amorphous oxide of In and Zn in the atomic ratio 1:5, O atom (bonded to 1 In and 3 Zn; 2.88 Å from the defect) at an O vacancy holding one H (charge -1; as H on metal; the missing O was bonded to 2 In and 2 Zn; nearest metals Zn at 1.8 Å, In at 2.3 Å, In at 2.4 Å, Zn at 2.7 Å and Zn at 3.6 Å); HSE06 on r²SCAN geometries (remark: such values missed their lab check; a learned potential made the glass; it may ionize in a larger cell; metals trap two of the electrons, and in HSE06 such forms are almost never as stable as charge +1); quadrupole coupling C_Q of ¹⁷O: 1.92 MHz
Ga7AlAs8 (space group #216), zinc on the gallium site, ordered alloy, 24g site, CN = 4 (As), mean bond 2.46 Å; HSE06 + a hydrogenic model with r²SCAN's band mass (remark: spin-orbit coupling matters here, and is left out; not checked against measurements); transition level above valence band (0/-1): 0.04 eV; transition level below conduction band (0/-1): 1.45 eV